r²SCAN+rVV10 gives SrLaNi4 (space group F-43m, no. 216) a formation energy from the elements of -0.1 eV per atom.
r²SCAN (on a learned potential's structures, which DFT didn't relax again where its forces were small, with any size correction from that potential's own relaxations) predicts that alpha-MgSO<sub>4</sub> (ion: Mg, by: vacancy, directions: 3) has a migration barrier E<sub>m</sub> for 3D Mg diffusion by the vacancy mechanism of 2.39 eV.
DFT-r2SCAN predicts that RbScCl<sub>2</sub>F<sub>2</sub> (space group P4/mmm) (non-spin-polarized) has a formation energy from the elements of -3.2 eV per atom.
DFT-r2SCAN gives yttrium titanium aluminum silicide (Y<sub>2</sub>Ti<sub>5</sub>AlSi<sub>2</sub>) (space group I4/mmm) a volume per atom of 19 Å³ per atom.
r²SCAN+D4 predicts that AuOF (space group C2/c) has a net magnetic moment μ of 0.0 μB per atom.
DFT-HSE06 predicts that BeSbF5 (space group P4/n) has a computed band-gap energy of 6.3 eV.
r²SCAN+rVV10, against HSE06's band edges predicts that H<sub>i</sub> in GeI<sub>2</sub> (space group R-3m) has a distance of the deepest charge transition level from the closer band edge of 1.05 eV, a defect donor level below the conduction band edge of 1.54 eV and a H<sub>i</sub> acceptor level above the VBM of 1.05 eV.
DFT-PBE gives a (100) slab of LaPt intermetallic (space group Fm-3m) an E<sub>vac</sub> − E<sub>F</sub> of 3.2 eV.
DFT-r2SCAN gives K<sub>7</sub>CuSc<sub>8</sub>Cl<sub>16</sub>F<sub>16</sub> (space group Fmm2) a net magnetic moment μ of 0.0 μB per atom.
RPBE predicts that a (001) slab of LaThGeAs (space group P4/mmm) has a dissociative adsorption barrier of gas-phase N<sub>2</sub> (RPBE) of 1.13 eV, a RPBE E<sub>ads</sub>(N<sub>2</sub>, molecular) of -0.17 eV and a RPBE energy of N<sub>2</sub> fragments coadsorbed on neighboring sites of -1.10 eV.
DFT-HSE06 predicts that Be<sub>2</sub>TeSe (space group Pna2<sub>1</sub>) has a volume per atom of 20 Å³ per atom.
VASP (PBEsol with hybrid band edges) predicts that Al-doped Si (10^20.2 cm⁻³) grown at 690 °C has a log10 of the hole concentration in cm⁻³ of 19.78, a log₁₀ solid solubility (cm⁻³) of 18.17 and a chemical-potential supersaturation of 0.637 eV.
r²SCAN+rVV10 predicts that lithium thorium telluride (LiTh<sub>2</sub>Te<sub>3</sub>) (space group R-3m) has a volume per atom of 30 Å³ per atom.
HSE (25% exact exchange in Si, 33% in Ge) gives Ga-doped Ge (10^20.42 cm⁻³) grown at 700 °C an acceptor level E<sub>A</sub> of 0.00983 eV.
DFT-PBE gives a (10-13) slab of calcium copper antimonide (CaCuSb) (space group P6<sub>3</sub>/mmc) a surface energy γ of 0.8 J m⁻².
DFT-PBE gives the dimer-reconstructed surface with H<sub>3</sub>CO–Si(O)–Si–H units a sum of the strain and steric energies of 0.85 eV per dimer and an ionization energy (IE) of 4.36 eV.
r²SCAN+rVV10 gives lutetium actinium silicide (LuAcSi) (space group I4/mmm) a density of 8.26 g cm⁻³, a formation energy ΔE<sub>cp</sub> relative to the most competing phases of 22 meV atom⁻¹, an E<sub>coh</sub> of 5.02 eV per atom and a Fermi-level density of states of 0.55 per eV per atom.
DFT-r2SCAN predicts that the (100) surface of Li2Ta3WO12 (space group Cmm2) has a surface energy γ of 0.6 J m⁻².
DFT-r2SCAN predicts that ZrCuAl<sub>2</sub> intermetallic (space group P4/mmm) has a formation energy from the elements of -0.4 eV per atom.
DFT-PBEsol predicts that titanium rhenium osmium carbide (TiRe<sub>2</sub>Os<sub>3</sub>C<sub>2</sub>) (space group P-6m2) has a volume per atom of 12 Å³ per atom.
PBE with harmonic transition-state theory and trapping predicts that H in Rh doped with 2000 ppm Ir under −1.5 GPa at T = 150 °C (remark: positive pressure is hydrostatic tension) has a log10 of the effective diffusion coefficient in m² s⁻¹ of -12.23.
r²SCAN+rVV10 gives CsAlPo<sub>2</sub> (space group I4/mcm) a density of 6.16 g cm⁻³, a formation energy ΔE<sub>cp</sub> relative to the most competing phases of 12 meV atom⁻¹ and an E<sub>coh</sub> of 3.10 eV per atom.
DFT-r2SCAN predicts that Y4Pd4H (space group Cm) (no spin) has a volume per atom of 20 Å³ per atom.
VASP (PBEsol, Makov-Payne) predicts that the complex of 3-fold coordinated O with neighboring Sn and Ti in HfO<sub>2</sub> for Δμ(O) = −3 eV has a first-electron thermal trap depth below the CBM of 0.763 eV, an optical trap energy of the first electron of 1.36 eV, an effective correlation energy U of 0.0122 eV and a binding energy E<sub>b</sub> of -0.0128 eV.